Computed values

PBEsol predicts that the (001) surface of CuSe2 (Pa-3) (9.1 Å film) has a mean nearest-neighbor separation of 2.404 angstrom, a slab thickness d between the centres of the outermost atoms of 7.530 angstrom and a smallest interatomic separation of 2.371 angstrom.
PBEsol predicts that the (100) surface of Nd2CuO4 (I4/mmm) (5.8 Å film) has a net magnetic moment μ of 0.8 μ_B/atom.
PBE gives a neutral antimony-on-tellurium antisite (Sb_{Te}) (next to 3 Bi and 3 Sb) in a sheet of BiSbTe3 (20-atom supercell, referenced to the pure elements) (remark: doubtful: it includes the strain energy of another functional's geometry) an E_f of 1.2 eV.
BLYP gives the (010) facet of CsGeBr2Cl (Cm) (12.0 Å thin film) an ionization energy of 5.7 eV.
PET-OMAD-S+D3(BJ) (machine-learned potential) gives the (11-20) surface of GaAlP2 (P3m1) (11.5 Å film) a surface energy γ of 1.2 J m-2.
rev-vdW-DF2 gives a neutral Ge vacancy (site 4 of 5) in Sn6Ge5Si (P1) (24-atom cell, from the pure elements) (remark: doubtful: it includes the strain energy of another functional's geometry) an E_f of 2.0 eV.
PBEsol predicts that the (100) facet of silicon carbide (Pmma) (7.5 Å thin film) has a theoretical band-gap energy of 0.0 eV. Experimentally, bulk SiC (4H, P63mc) has a band gap of 3.26 eV (300 K).
PBEsol gives the (010) facet of frohbergite (iron ditelluride) (6.2 Å thin film) a mean density of states in a window of roughly ±0.2 eV centred on EF of 1.255 states/eV per atom, a spin polarization ratio near the Fermi energy of -82.43 % and a largest local magnetic moment (spin contribution) of 1.721 μ_B.
PBE+D3(BJ) gives a neutral Sn-on-Si antisite (site 3 of 4) in SnSi4C5 (R3m) (30-atom cell, from the pure elements) (remark: doubtful: it includes the strain energy of another functional's geometry) an E_f of 2.1 eV.
PBE gives a (11-20) film of AlAg (roughly 9 Å in thickness, outermost Al sites occupied by Sn) (remark: doubtful) a mean density of states in a window of roughly ±0.2 eV centred on EF of 0.409 states/eV per atom.
r2SCAN gives the (11-20) facet of PdTeSe (P3m1) (7.8 Å thin film) a surface energy γ of 0.7 J m-2.
PET-OMAD-S (machine-learned potential) predicts that ordered Hf0.5Ti0.5Si2 (Amm2) has a volume of 15 Å³/atom.
PBE gives the (100) facet of TiSi2-type titanium digermanide (7.5 Å thin film) (remark: doubtful: it includes the strain energy of another functional's geometry) a surface energy γ of 1.5 J m-2.
BLYP+D3(BJ) gives ZnBe3O4 (I-42m) (biaxially strained by +0.5% in the (001) plane) a theoretical largest energy gap near the Fermi level of 4.602 eV and a theoretical electronic gap between occupied and empty levels of 4.602 eV.
PBEsol predicts that the (010) facet of NbTaHfC3 (Imm2) (4.5 Å thin film) has a surface energy γ of 2.0 J m-2.
PBE predicts that Hf4CN3 (Pm-3m) has a bulk modulus B0 of 263 GPa.
PBE gives ordered Si0.5Ge2.5C (P-42m) a D_calc of 5.004 g cm⁻³, a mean nearest-neighbor separation of 2.180 angstrom, an a-axis lattice constant of 5.125 angstrom, a c of 5.246 angstrom, an average distance from Si to its 4 nearest neighbors of 2.357 angstrom and an average distance from C to its 4 nearest neighbors of 2.117 angstrom.
MACE-MPA-0 (machine-learned potential) predicts that the (001) surface of SrRuO3 (Pnma) (5.6 Å film) has a surface energy γ of 1.1 J m-2.
PBE+SOC gives B2 ScAg (Pm-3m) a mean density of states in a window of roughly ±0.2 eV centred on EF of 0.839 states/eV per atom and a Fermi velocity averaged over the Fermi surface of 4.294 10⁵ m/s.
PBEsol predicts that the (100) facet of PdPtGeSi (Pmn21) (3.6 Å thin film) has a mean nearest-neighbor separation of 2.413 angstrom, a slab thickness d between the centres of the outermost atoms of 2.896 angstrom and a smallest interatomic separation of 2.372 angstrom.
revPBE+D3(BJ) gives the (010) facet of Al2GaPAs2 (Imm2) (12.0 Å thin film) (remark: doubtful: the cell isn't fully relaxed) a surface energy γ of 1.2 J m-2.
PBEsol predicts that a neutral vacant germanium site (Va_{Ge}) (site 3 of 3) in ordered Sn0.5Ge1.5SiN4 (Pm) (28-atom supercell, referenced to the pure elements) has an E_f of 9.1 eV.
PBEsol gives GeSiN2O (Cm) a formation energy per atom of -1.1 eV/atom.
PBE+rVV10L gives NiAsP (Pca21) a mean density of states in a window of roughly ±0.4 eV centred on EF of 0.229 states/eV per atom.